Computed values

Task: estimate the RPBE result for CoCuIn [P3m1, no. 156] (remark: doubtful: it includes the strain energy of another functional's geometry).
Answer: formation energy per atom 0.28 eV/atom

Task: estimate the BLYP result for B1 chromium nitride (remark: not the ground state; doubtful).
Answer: formation energy per atom -0.35 eV/atom
In the lab, it shows a formation enthalpy of -121 kJ/mol (298 K).